{"compound": "C49 ZrSi2(010) on a monoclinic Lu2WO6(101) substrate", "method": "r2SCAN+rVV10", "minimum distance across the interface d_min [Å]": 2.00, "interface dipole barrier [eV]": -0.48}
{"compound": "cubic ZrMo2(110) on an orthorhombic Ba2ZnBi2(011) substrate", "method": "r2SCAN+rVV10", "minimum distance across the interface d_min [Å]": 2.66, "interface dipole barrier [eV]": 0.76}
{"compound": "tetragonal TiAlN2(001) [rock salt (100)] on a monoclinic LuTaO4(010) substrate", "method": "r2SCAN+rVV10", "minimum distance across the interface d_min [Å]": 1.96, "interface dipole barrier [eV]": -2.50}
{"compound": "trigonal Ti2O(0001) on a cubic ZnGa2O4(111) substrate", "method": "r2SCAN+rVV10", "minimum distance across the interface d_min [Å]": 1.99, "interface dipole barrier [eV]": 2.80}
{"compound": "Pm-3m PrB6(111) on P63/mmc AuSn(0001)", "method": "r2SCAN+rVV10", "minimum distance across the interface d_min [Å]": 2.17}
{"compound": "trigonal Ni2In3(0001) on an orthorhombic Sb2S3(100) substrate", "method": "r2SCAN+rVV10", "minimum distance across the interface d_min [Å]": 2.26, "interface dipole barrier [eV]": -0.25}
{"compound": "Fm-3m Rh2P(110) on Pnnm InS(100)", "method": "r2SCAN+rVV10", "minimum distance across the interface d_min [Å]": 2.42, "interface dipole barrier [eV]": -0.94}
{"compound": "Pmmn Cu3Sn(100) on I-42d AgInSe2(101)", "method": "r2SCAN+rVV10", "minimum distance across the interface d_min [Å]": 2.47, "interface dipole barrier [eV]": -0.07}
{"compound": "cubic LaPb3(110) on a X1-La2SiO5(100) substrate", "method": "r2SCAN+rVV10", "minimum distance across the interface d_min [Å]": 2.42, "interface dipole barrier [eV]": 1.92}
{"compound": "R-3m Sb(0001) on R-3m Bi2Se3(0001)", "method": "r2SCAN+rVV10", "minimum distance across the interface d_min [Å]": 3.57, "interface dipole barrier [eV]": -0.67}
{"compound": "Pm-3m ScAl3(100) on I41/amd ZrSiO4(110)", "method": "r2SCAN+rVV10", "minimum distance across the interface d_min [Å]": 1.82, "interface dipole barrier [eV]": 0.24}
{"compound": "rhombohedral Sb(0001) on a cubic GaSb(111)A substrate", "method": "r2SCAN+rVV10", "minimum distance across the interface d_min [Å]": 2.75, "interface dipole barrier [eV]": 0.02}
{"compound": "cubic ZrRh3(100) on a tetragonal Cu2ZnSiTe4(001) substrate", "method": "r2SCAN+rVV10", "minimum distance across the interface d_min [Å]": 2.54, "interface dipole barrier [eV]": 0.07}
{"compound": "tetragonal HfH2(112) on a cubic RbHgF3(100) substrate", "method": "r2SCAN+rVV10", "minimum distance across the interface d_min [Å]": 1.95, "interface dipole barrier [eV]": -1.23}
{"compound": "Cmcm TiSi2(010) on F-43m BeS(110)", "method": "r2SCAN+rVV10", "minimum distance across the interface d_min [Å]": 2.39, "interface dipole barrier [eV]": -0.56}
{"compound": "bcc W(110) on an α-Al4SiC4(10-10) substrate", "method": "r2SCAN+rVV10", "minimum distance across the interface d_min [Å]": 2.14, "interface dipole barrier [eV]": 1.13}
{"compound": "Cmcm ScSi(001) on Fm-3m KI(100)", "method": "r2SCAN+rVV10", "minimum distance across the interface d_min [Å]": 3.09, "interface dipole barrier [eV]": 1.28}
{"compound": "orthorhombic CaAg(111) on a tetragonal Ba2PbO4(001) substrate", "method": "r2SCAN+rVV10", "minimum distance across the interface d_min [Å]": 2.07, "interface dipole barrier [eV]": 0.84}
{"compound": "hexagonal PtSn(10-10) on a cubic CaO(100) substrate", "method": "r2SCAN+rVV10", "minimum distance across the interface d_min [Å]": 2.22, "interface dipole barrier [eV]": 2.37}
{"compound": "tetragonal ZrS(001) on a cubic GaSb(110) substrate", "method": "r2SCAN+rVV10", "minimum distance across the interface d_min [Å]": 2.90, "interface dipole barrier [eV]": -1.14}
{"compound": "monoclinic TaAs2(10-1) on a cubic SrSe(100) substrate", "method": "r2SCAN+rVV10", "minimum distance across the interface d_min [Å]": 3.08, "interface dipole barrier [eV]": 0.73}
{"compound": "orthorhombic HfTe5(010) on a rhombohedral AlF3(0001) substrate", "method": "r2SCAN+rVV10", "minimum distance across the interface d_min [Å]": 3.25, "interface dipole barrier [eV]": -0.20}
{"compound": "hexagonal Zr(0001) on a cubic GeTe(111) substrate", "method": "r2SCAN+rVV10", "minimum distance across the interface d_min [Å]": 2.79, "interface dipole barrier [eV]": 0.04}
{"compound": "B2 TbMg(100) on a PbFCl-type BaHCl(001) substrate", "method": "r2SCAN+rVV10", "minimum distance across the interface d_min [Å]": 2.83, "interface dipole barrier [eV]": 0.51}